Simulation summary

At the rev-vdW-DF2//r²SCAN+rVV10 level, the reaction SiHCl3(g) → SiHCl2* + Cl* (dissociative adsorption; the two halves go to the two atoms of one dimer) at whichever two nearby dimer atoms give the lowest path (bare Si and bare Si) on clean strained-Si (001) surface (2×1, −3.0% in-plane strain) (2.22 nm² cell) (remark: not checked against measurements) shows an adsorption energy before reaction, E(adsorbed) − E(separated) of -0.41 eV and an energy of reaction, from isolated reactants to product of -2.25 eV. At the HSE06-D3(BJ)//r²SCAN+rVV10 level, the reaction SiH2Cl2(g) → SiHCl2* + H* (dissociative adsorption; SiHCl2 goes to the C atom and H to the Si atom) at an atom of a step's edge and the lower terrace's nearest (bare C and bare Si) on otherwise H-covered 4H-SiC(0001) with bilayer steps (2.62 nm² cell) (remark: not checked against measurements) shows an adsorption energy before reaction, E(adsorbed) − E(separated) of -0.69 eV and an energy of reaction, from isolated reactants to product of -3.73 eV. According to HSE06-D3(BJ)//r²SCAN+rVV10, the reaction N-H* + SiH2Cl2 → N-SiH2Cl* + HCl (first ligand exchange) on β-Si3N4(0001) bearing 6.0 NH2 groups and 6.0 NH groups per nm² (1.50 nm² cell) (remark: not checked against measurements) has an adsorption energy before reaction, E(adsorbed) − E(separated) of -0.72 eV, an energy change on going from the separated reactants to the separated products of -0.06 eV, an E_rxn at the most stable site found (separated products vs. separated reactants) of -0.16 eV, a reaction energy ΔE, separated reactants → adsorbed products (before desorption) of -0.78 eV and a desorption energy of the gaseous product of 0.72 eV. According to rev-vdW-DF2//r²SCAN+rVV10, the ligand transfer F* + Al(CH3)3 → CH3* + AlF(CH3)2, which hands CH3 to a top Ga atom (originally bonded to 3 F and 2 O) on fluorinated β-Ga2O3(010), with 11.6 F per nm² (1.37 nm² cell) (remark: not checked against measurements; a ligand has nearly transferred in the adsorbed state; the surface is metastable, as it has a lower form) has an E_ads of the reactant prior to reaction (more negative = stronger binding) of -2.13 eV. At the rev-vdW-DF2//r²SCAN+rVV10 level, the etch step (*O)2SiF2 + CHF3(g) → (*O)SiF3 + *OCHF2 (CHF3 breaking the Si-O back bond) on α-quartz SiO2(0001) with 9.7 F per nm² (1.44 nm² cell) (remark: not checked against measurements) shows an E_ads = E(surface + reactant) − E(surface) − E(reactant) of -0.17 eV, a ΔE_rxn from isolated reactants to product of 1.32 eV and a product energy relative to the separated reactants at the best site found of 0.87 eV. At the HSE06-D3(BJ)//r²SCAN+rVV10 with a ωB97M-V cluster correction level, the etch step (*Si)2GeCl2 + HCl(g) → (*Si)GeCl3 + *SiH (HCl breaking the Ge-Si back bond; once the site has reacted with 1 Cl2) on 2×1-reconstructed Si0.5Ge0.5(100) surface, one Cl per dimer atom (at a site where one Ge atom starts bonded to Cl at 2.14, Cl at 2.24, Si at 2.37, Si at 2.46 Å, 1.22 nm² cell) (remark: not checked against measurements; includes the strain of a crowded layer; one random arrangement of the alloy) shows an E_ads of the reactant prior to reaction (more negative = stronger binding) of -0.18 eV and a reaction energy referenced to the separated reactants of -0.88 eV. At the HSE06-D3(BJ)//r²SCAN+rVV10 level, the etch step (*Ge)3GeH + HF(g) → (*Ge)2GeHF + *GeH (HF breaking the Ge-Ge back bond) on Ge(111), with one H on each top Ge atom (1.25 nm² cell) (remark: not checked against measurements) shows an E_ads = E(surface + reactant) − E(surface) − E(reactant) of -0.15 eV and a ΔE_rxn from isolated reactants to product of 0.75 eV. According to RPBE//r²SCAN+rVV10, the reaction O-AlMe2* + O3 → O-AlMe(CH2-OOOH)* (oxidant's insertion; following O-H* + AlMe3 → O-AlMe2* + CH4; the grafted Al is bonded to one O and one OH of the surface) on hydroxylated α-Al2O3(0001), with 15.3 bridging OH per nm² (1.37 nm² cell) (remark: not checked against measurements; an electron probably moves on adsorption; its electronic state is in doubt; the surface has already gained unpaired spins) has an adsorption energy before reaction, E(adsorbed) − E(separated) of -0.22 eV. According to rev-vdW-DF2//r²SCAN+rVV10, the reaction NH3(g) → NH2* + H* (dissociative adsorption; NH2 goes to the Al rest atom and H to the Al adatom) at an adatom and the nearest rest atom (bare Al and bare Al) on clean Al-adatom-reconstructed AlN(0001)-2×2 (1.00 nm² cell) (remark: not checked against measurements) has an E(pre-reaction complex) − E(surface) − E(gas-phase reactant) of -1.94 eV and a reaction energy ΔE_r with respect to the isolated reactants of -1.96 eV.